Simulation summary

formula; case; functional; remark; result
gaseous Zn(vinyl)2; name: divinylzinc; ωB97M-V//ωB97X-D3(BJ); not checked against measurements; "vertical ionization energy 9.58 eV; IP_ad 9.00 eV"
gaseous Mo(vinyl)F5; name: pentafluoro(vinyl)molybdenum; r2SCAN-D4//ωB97X-D3(BJ); not checked against measurements; "vertical ionization energy 10.98 eV; adiabatic ionisation energy to the rearranged cation 8.67 eV; E(neutral) − E(anion) with both at the neutral equilibrium geometry 2.58 eV; adiabatic electron affinity 3.29 eV; anion vertical detachment energy 3.53 eV"
gaseous NSi2H6; name: disilylaminyl radical; ωB97M-V//ωB97X-D3(BJ); not checked against measurements; "vertical ionization energy 9.82 eV; adiabatic ionisation energy to the rearranged cation 5.74 eV; E(neutral) − E(anion) with both at the neutral equilibrium geometry 2.44 eV; anion vertical detachment energy 3.45 eV"
gaseous ZnCl(OCH2CF3); name: chloro(2,2,2-trifluoroethoxo)zinc; B2GP-PLYP-D3(BJ)//ωB97X-D3(BJ); not checked against measurements; "vertical ionization energy 10.83 eV; IP_ad 10.37 eV; adiabatic electron affinity 1.10 eV; anion vertical detachment energy 2.62 eV"
gaseous Te(SH)2; name: bis(sulfanyl)tellurium; B2GP-PLYP-D3(BJ)//ωB97X-D3(BJ); not checked against measurements; "vertical ionization energy 8.75 eV; IP_ad 8.24 eV; adiabatic electron affinity 1.42 eV; anion vertical detachment energy 2.56 eV"
gaseous SiCpCl; name: chloro(cyclopentadienyl)silicon; B2GP-PLYP-D3(BJ)//ωB97X-D3(BJ); not checked against measurements; "vertical ionization energy 8.92 eV; IP_ad 8.11 eV; adiabatic electron affinity including structural rearrangement of the anion 0.51 eV; VDE of the rearranged anion 1.26 eV"
gaseous AlF3(C2H4); name: (ethylene)trifluoroaluminium; PBE0-D3(BJ)//ωB97X-D3(BJ); not checked against measurements; "vertical ionization energy 12.19 eV; adiabatic ionisation energy (cation relaxes to weakly associated fragments) 10.50 eV; adiabatic electron affinity including structural rearrangement of the anion 1.51 eV; VDE of the rearranged anion 2.86 eV"
gaseous BrF2; name: bromine difluoride; B2GP-PLYP-D3(BJ)//ωB97X-D3(BJ); not checked against measurements; "vertical ionization energy 12.17 eV; IP_ad 10.60 eV; E(neutral) − E(anion) with both at the neutral equilibrium geometry 3.63 eV; adiabatic electron affinity 4.55 eV; anion vertical detachment energy 4.75 eV"